First-principles data

Compound, Symmetry, Case, Theory, Remark, Result
Hf3Ge2, P4/mbm, -, DFT (PBEsol), -, density of states within about 0.4 eV of the Fermi level 0.627 states/eV per atom
ZrPtS2Se2, Pm, "sheet, 1 layer", rev-vdW-DF2, -, calculated band gap 0.58 eV
ordered ZnS0.5Se0.5, R3m, "S_Se×, 28-atom cell, from the pure elements", WC, doubtful: it includes the strain energy of another functional's geometry, defect formation energy -0.34 eV
Li2TaNbO6, R3, "neutral Ta vacancy, 40-atom cell", DFT (PBE), doubtful, net spin moment of the cell 4.999 μB
delafossite LaCuO2, -, "(11-20)-oriented surface, 5.8 Å film", hybrid DFT (HSE06), -, calculated band gap 2.98 eV
ordered Hf0.5Ti0.5N, P4/mmm, "O_N (next to 4 Hf and 2 Ti), 1 in 16", DFT (PBE), -, lattice constant a 3.127 Å; lattice constant c 4.423 Å; mean distance from the doped site to its 6 nearest neighbours 2.297 Å; change in volume per atom 0.192 %
fluorite-type AuGa2, -, "(110)-oriented surface, 11.0 Å film", PBE+D3, doubtful, density of states within about 0.2 eV of the Fermi level 0.370 states/eV per atom
Nb2Mo3, C2/m, -, MACE-MPA-0 (machine-learned potential), -, bulk modulus 269 GPa